Computed values

amorphous GeS2, reaction S-S + CH3OH → S-OCH3 + H-S of one molecule with one S-S bond, at one 2.06 Å bond picked for a low transition state, with the attacked S bonded to 1 S and 1 Ge, and the leaving S to 1 S and 1 Ge at an angle of 100° to the bond
functional: rev-vdW-DF2 on r2SCAN+rVV10 geometries
remark: not checked against measurements; a learned potential made the glass
relative energy ΔE of the reactant complex (free gas + empty glass = 0): -0.61 eV

α-cristobalite SiO2(101) with 4.9 single silanols per nm², band of the bend of OH bonded to Si (mixed with the Si-O stretch of OH bonded to Si; motion of the slab's own bonds; 2 modes per cell) at the reacting site before the step O-H* + SiMe2(NMe2)2 → O-SiMe2(NMe2)* + HNMe2, 1.6 nm² cell
functional: rev-vdW-DF2
remark: such values missed their lab check in r2SCAN+rVV10
intensity-weighted average harmonic wavenumber: 976 cm-1

am-In2O3, In atom (neighbours O at 2.01, 2.10, 2.15, 2.22 and 2.51 Å; nearest metal In at 3.15 Å; 2.44 Å from the defect) at an O vacancy (charge +2; the missing O was bonded to 3 In; nearest metals In at 2.1 Å, In at 2.2 Å, In at 2.4 Å, In at 2.8 Å and In at 3.3 Å)
functional: r²SCAN
remark: such values missed their lab check, which had only other elements; a learned potential made the glass
indium-115 quadrupolar coupling C_Q: -342 MHz
electric-field-gradient (EFG) asymmetry η: 0.68

HfO2:Y (monoclinic P21/c, Y = 12.5% of cations, compensating V_O = 3.12% of O sites, adjacent cation planes ⊥ polar-phase b filled sequentially with Y), no applied stress or strain, modeled with a Hf28Y4O62 cell
functional: r2SCAN+rVV10
lattice angle β: 98.8 degrees
volume/cation: 34.90 Å^3

one S atom on a free-standing h-BN sheet one atomic layer thick with a hole made by removing one six-membered ring, its 6 edge atoms each bearing a single H, TS geometry for crossing the membrane
functional: r2SCAN+rVV10
remark: bonds of the sheet break open
highest harmonic wavenumber of the guest with the sheet frozen: 474 cm-1
2nd highest harmonic wavenumber of the guest with the sheet frozen: 400 cm-1
guest harmonic frequency ω (mode 3 in descending order, sheet held stationary): 125 cm-1

alpha-gallium nitride, substitutional molybdenum impurity at the gallium site (Mo_Ga), charge +1, spin 1, about C3v symmetry, nucleus: Mo with 4 N at 1.97 to 2.02 Å, part of the defect and with the most spin
functional: DD-PBE0 on HSE06 geometries
remark: transition-metal guests' couplings missed their lab check; the orbital term is left out, and may be large
⁹⁵Mo Fermi contact coupling: 67.2 MHz
anisotropic ⁹⁵Mo hyperfine constant b (A∥ = a + 2b): -4.29 MHz

IrAl in Pm-3m, #221, argon interstitial migration, at 1 bar Ar, assuming a dilute solution and no compound formation
functional: RPBE + harmonic transition-state theory on rescaled r2SCAN geometries and vibrations
remark: not checked against measurements; the real crystal is probably full of vacancies, unlike this ideal one; the small cell strains the interstitial, raising its energy; the small cell strains the saddle, raising its energy
base-10 logarithm of the permeability in atoms per meter per second at 100 °C: -182.5
base-10 logarithm of the permeability in atoms per meter per second at 400 °C: -94.3
base-10 logarithm of the permeability in atoms per meter per second at 800 °C: -53.4

wurtzite aluminum nitride, substitutional palladium impurity at the aluminum site (Pd_Al), charge +2, spin 1/2, about Cs symmetry, nucleus: Pd with 4 N at 1.96 to 2.00 Å, part of the defect and with the most spin
functional: HSE06
net spin within the atom's Voronoi cell: 0.333 electrons
site-projected net spin of s character (PAW sphere): -0.002 electrons
net p-electron spin within the atom's projector augmented-wave sphere: 0.030 electrons
d-projected spin magnetization within the atom's PAW sphere: 0.273 electrons
f-electron spin density integrated over the atomic PAW sphere: 0.001 electrons